Computed values

| formula | symmetry | functional | result |
|---|---|---|---|
| Ba4Mg2In2SiGe3 | Fmm2 | GGA-PBEsol | calculated density 4.930 g/cm^3; mean nearest-neighbor separation 2.951 Å; a-axis lattice constant 9.197 Å; length of lattice vector b 9.891 Å; c-axis lattice parameter 15.90 Å; average distance between Ge and its 3 nearest neighbours 2.668 Å |
| ordered SnSi1.5Ge1.5C | P3m1 | GGA-PBE | calculated density 4.757 g/cm^3; mean nearest-neighbor separation 2.204 Å; a-axis lattice constant 3.776 Å; c-axis lattice parameter 15.93 Å; average distance between C and its 4 nearest neighbours 2.177 Å; average distance between Ge and its 4 nearest neighbours 2.465 Å |
| Cd3AgZn4 | Im-3m | GGA-PBEsol | calculated density 8.653 g/cm^3; mean nearest-neighbor separation 2.803 Å; average distance between Ag and its 8 nearest neighbours 2.803 Å; average distance between Cd and its 8 nearest neighbours 2.803 Å |
| ordered ZnSn0.5Ge0.5O3 | R3 | GGA-PBE | calculated density 6.235 g/cm^3; mean nearest-neighbor separation 1.974 Å; a-axis lattice constant 5.227 Å; c-axis lattice parameter 14.12 Å; average distance between Sn and its 6 nearest neighbours 2.094 Å; average distance between Ge and its 6 nearest neighbours 1.949 Å |
| GaAl4BAs6 | Cm | GGA-PBE | calculated density 4.024 g/cm^3; mean nearest-neighbor separation 2.352 Å; a-axis lattice constant 14.75 Å; length of lattice vector b 3.940 Å; c-axis lattice parameter 9.417 Å; interaxial angle β in the conventional cell 105.8 degrees |
| ordered MgSn0.5Si0.5N2 | Pc | GGA-PBEsol | calculated density 4.273 g/cm^3; mean nearest-neighbor separation 1.869 Å; a-axis lattice constant 5.247 Å; length of lattice vector b 5.604 Å; c-axis lattice parameter 8.452 Å; interaxial angle β in the conventional cell 128.2 degrees |
| Mg2SeS | Cm | GGA-PBEsol | calculated density 2.732 g/cm^3; mean nearest-neighbor separation 2.477 Å; a-axis lattice constant 7.143 Å; length of lattice vector b 12.36 Å; c-axis lattice parameter 6.593 Å; interaxial angle β in the conventional cell 90.00 degrees |
| K2TaNbO6 | P4/mmm | GGA-PBE | calculated density 5.702 g/cm^3; mean nearest-neighbor separation 2.179 Å; a-axis lattice constant 5.693 Å; c-axis lattice parameter 4.025 Å; average distance between K and its 12 nearest neighbours 2.847 Å |
| Al3Ga5N8 | I-4m2 | GGA-PBEsol | calculated density 5.093 g/cm^3; mean nearest-neighbor separation 1.910 Å; a-axis lattice constant 6.302 Å; c-axis lattice parameter 8.894 Å; average distance between Ga and its 4 nearest neighbours 1.947 Å; average distance between Al and its 4 nearest neighbours 1.898 Å |
| PdPt2Ni12 | C2/m | GGA-PBE | calculated density 10.99 g/cm^3; mean nearest-neighbor separation 2.493 Å; a-axis lattice constant 4.508 Å; length of lattice vector b 7.811 Å; c-axis lattice parameter 10.41 Å; interaxial angle β in the conventional cell 98.27 degrees |
| ordered Si0.375Ge0.625 | P-43m | GGA-PBEsol | calculated density 4.293 g/cm^3; mean nearest-neighbor separation 2.408 Å; a-axis lattice constant 5.572 Å; average distance between Si and its 4 nearest neighbours 2.404 Å; average distance between Ge and its 4 nearest neighbours 2.419 Å |
| Y3InGa3AlN8 | Pm | GGA-PBE | calculated density 5.213 g/cm^3; mean nearest-neighbor separation 2.029 Å; a-axis lattice constant 6.030 Å; length of lattice vector b 3.479 Å; c-axis lattice parameter 11.08 Å; interaxial angle β in the conventional cell 90.22 degrees |